Computed values

ZrSnSe3 in Pnma, gap: HSE06, wavelength: 589, thickness: 500 | r2SCAN+rVV10 with independent particles and HSE06's gap, at long wavelengths | static refractive index in the independent-particle approximation: 3.17 | IPA birefringence Δn(0) in the static limit: 0.145
BaRu2Sb2 in I4/mmm, spin polarization neglected | r2SCAN | incompressibility: 62 GPa
NbVNi2Sn2 in P63/mmc | r2SCAN | formation energy per atom: -0.2 eV per atom
PrAlSi in I41md | PBE | G-modulus: 60 GPa | Young's modulus E: 144 GPa